{"formula": "β-CuNb2O6", "xc": "Boltzmann equation in r²SCAN+U", "wave-like tunneling fraction of the lattice thermal conductivity at 300 K from the Boltzmann transport equation with r2SCAN+U [%]": 14.39, "mean phonon Γ/ω at 300 K (r2SCAN+U BTE) [%]": 1.99}
{"formula": "Zn3MnFe8O16", "sg": "P-4m2", "xc": "Boltzmann equation in r²SCAN+U", "wave-like tunneling fraction of the lattice thermal conductivity at 300 K from the Boltzmann transport equation with r2SCAN+U [%]": 3.28, "mean phonon Γ/ω at 300 K (r2SCAN+U BTE) [%]": 1.92}
{"formula": "infinite-layer SrFeO2", "xc": "Boltzmann equation in r²SCAN+U", "wave-like tunneling fraction of the lattice thermal conductivity at 300 K from the Boltzmann transport equation with r2SCAN+U [%]": 3.65, "mean phonon Γ/ω at 300 K (r2SCAN+U BTE) [%]": 2.98}
{"formula": "PbCu2O2", "sg": "C2/c", "xc": "Boltzmann equation in r²SCAN+U", "wave-like tunneling fraction of the lattice thermal conductivity at 300 K from the Boltzmann transport equation with r2SCAN+U [%]": 6.18, "κ_lat anisotropy ratio (max/min) at 300 K from BTE calculations using r2SCAN with a Hubbard U correction": 1.34, "lattice thermal conductivity along the least conductive direction at 300 K (BTE, r2SCAN+U) [W/m·K]": 2.39, "mean phonon Γ/ω at 300 K (r2SCAN+U BTE) [%]": 2.38, "orientation-averaged phonon thermal conductivity at T = 300 K from r²SCAN+U Boltzmann transport calculations [W/m·K]": 2.67}
{"formula": "NiV2O6", "sg": "P-1", "xc": "Boltzmann equation in r²SCAN+U+rVV10", "wave-like tunneling fraction of the lattice thermal conductivity at 300 K from the Boltzmann transport equation with r2SCAN+U [%]": 8.00, "mean phonon Γ/ω at 300 K (r2SCAN+U BTE) [%]": 1.50}
{"formula": "Sr2CuTeO6", "sg": "I4/m", "xc": "Boltzmann equation in r²SCAN+U", "wave-like tunneling fraction of the lattice thermal conductivity at 300 K from the Boltzmann transport equation with r2SCAN+U [%]": 12.65, "mean phonon Γ/ω at 300 K (r2SCAN+U BTE) [%]": 4.01}
{"formula": "BiNiO4", "sg": "I41md", "xc": "Boltzmann equation in r²SCAN+U", "wave-like tunneling fraction of the lattice thermal conductivity at 300 K from the Boltzmann transport equation with r2SCAN+U [%]": 3.53, "average frequency-normalised phonon broadening at 300 K at the r2SCAN+U level [%]": 1.6}
{"formula": "Y3MoO6", "sg": "R-3", "xc": "Boltzmann equation in r²SCAN+U", "wave-like tunneling fraction of the lattice thermal conductivity at 300 K from the Boltzmann transport equation with r2SCAN+U [%]": 2.98, "mean phonon Γ/ω at 300 K (r2SCAN+U BTE) [%]": 1.09}
{"formula": "MoO(PO4)", "sg": "Cc", "xc": "Boltzmann equation in r²SCAN+U", "wave-like tunneling fraction of the lattice thermal conductivity at 300 K from the Boltzmann transport equation with r2SCAN+U [%]": 5.25, "mean phonon Γ/ω at 300 K (r2SCAN+U BTE) [%]": 1.69}
{"formula": "LiCaP", "sg": "Pnma", "xc": "Boltzmann equation in r²SCAN+U", "wave-like tunneling fraction of the lattice thermal conductivity at 300 K from the Boltzmann transport equation with r2SCAN+U [%]": 4.00, "κ_lat anisotropy ratio (max/min) at 300 K from BTE calculations using r2SCAN with a Hubbard U correction": 1.66, "lattice thermal conductivity along the least conductive direction at 300 K (BTE, r2SCAN+U) [W/m·K]": 3.48, "mean phonon Γ/ω at 300 K (r2SCAN+U BTE) [%]": 1.50, "mean phonon thermal conductivity κph at 300 K calculated using r2SCAN with a Hubbard U correction [W/m·K]": 4.69}
{"formula": "Tl2Cu3(SeO3)6", "sg": "P-1", "xc": "Boltzmann equation in r²SCAN+U", "wave-like tunneling fraction of the lattice thermal conductivity at 300 K from the Boltzmann transport equation with r2SCAN+U [%]": 21.90, "mean phonon Γ/ω at 300 K (r2SCAN+U BTE) [%]": 3.39}
{"formula": "LiV4O5F7", "sg": "P1", "xc": "Boltzmann equation in r²SCAN+U", "wave-like tunneling fraction of the lattice thermal conductivity at 300 K from the Boltzmann transport equation with r2SCAN+U [%]": 14.00, "mean phonon Γ/ω at 300 K (r2SCAN+U BTE) [%]": 2.50}